Ca2Rh2Sb(100) surface in C2/c, 9.6 Å thin film; DFT-PBEsol; density of states N(E) averaged over approximately E_F ± 0.2 eV: 0.410 states/eV per atom
HfRuPtSi2(100) surface in I-4m2, 3.9 Å thin film; DFT-PBEsol (remark: doubtful); density of states N(E) averaged over approximately E_F ± 0.2 eV: 0.406 states/eV per atom
NbPt, (100)-oriented film, around 9 angstroms thick, outermost niobium swapped out for titanium; LDA (VWN); density of states N(E) averaged over approximately E_F ± 0.2 eV: 1.359 states/eV per atom
V3Mn2Al2 in R-3m, (10-11) surface, 7.0 Å film; DFT-PBEsol; density of states N(E) averaged over approximately E_F ± 0.2 eV: 1.035 states/eV per atom; near-E_F spin polarization: -2.83 %; maximum spin magnetic moment on a single atom: 2.547 μB